Simulation summary

compound & system & method & remark & ¹⁷O quadrupolar coupling constant C_Q [MHz] \\
\hline
amorphous gallium zinc oxide with an atomic Ga:Zn ratio of 1:1 & O atom (bonded to 2 Ga and 2 Zn; to 2 Ga and 1 Zn without the defect; 3.21 Å from the defect) at interstitial H (charge -1; as a hydroxyl; nearest metals Ga at 2.5 Å, Zn at 2.6 Å, Zn at 2.7 Å, Ga at 2.7 Å and Ga at 3.6 Å) & LAK on r2SCAN geometries & such values missed their lab check; a learned potential made the glass; metals trap two of the electrons; includes a lasting rearrangement of the glass & 2.37 \\
amorphous indium zinc oxide with an atomic In:Zn ratio of 1:1 & O atom (bonded to 3 In; 3.22 Å from the defect) at an O vacancy holding two H (charge +2; as one H on metal and a hydroxyl; the missing O was bonded to 3 In and 1 Zn; nearest metals Zn at 1.8 Å, In at 2.2 Å, In at 2.3 Å, In at 2.8 Å and In at 3.0 Å) & HSE06 on r2SCAN geometries & such values missed their lab check; a learned potential made the glass & 4.62 \\
amorphous 3:2:1 indium-gallium-zinc oxide & O atom (bonded to 3 In and 1 Zn at 1.97 to 2.17 Å), melt-quench model no. 8, without defects & LAK on r2SCAN geometries & such values missed their lab check; a learned potential made the glass; the sign means little, as η is near 1 & 2.65 \\
amorphous indium gallium oxide with an atomic In:Ga ratio of 2:1 & O atom (bonded to 4 In; 3.51 Å from the defect) at an O vacancy (charge 0; the missing O was bonded to 2 In and 1 Ga; nearest metals In at 1.6 Å, Ga at 1.7 Å, In at 2.6 Å, In at 3.3 Å and In at 3.6 Å) & HSE06 on r2SCAN geometries & such values missed their lab check; a learned potential made the glass & -1.95 \\